When Ag_{Sn}× in Ag3 Se3 Sn1 (No. 148) (28 atoms/cell) is calculated with r2SCAN, the avg. 1NN radial relaxation around the defect (+ outward, − inward) is -0.041 angstrom and the displacement d_max of the most displaced host atom is 0.935 angstrom. We ran r2SCAN on a neutral F vacancy (site 1 of 3) in MgMoF5 (C2/c) (28-atom cell) (remark: not the ground state; doubtful: the run may have ended in a false, metastable or unconverged electronic or spin state) and found that its avg. 1NN radial relaxation around the defect (+ outward, − inward) is -0.274 angstrom and its displacement d_max of the most displaced host atom is 0.515 angstrom. We ran r2SCAN on V_{C}× (site 2 of 2) in Al1 C4 Ta1 Ti6 (No. 187) (48 atoms/cell) and found that its avg. 1NN radial relaxation around the defect (+ outward, − inward) is 0.072 angstrom and its displacement d_max of the most displaced host atom is 0.087 angstrom. When Al_{Ni}× (site 1 of 3) in Al6 Co1 Ni3 Ru2 (No. 156) (36 atoms/cell) is calculated with r2SCAN, the avg. 1NN radial relaxation around the defect (+ outward, − inward) is 0.105 angstrom and the displacement d_max of the most displaced host atom is 0.122 angstrom.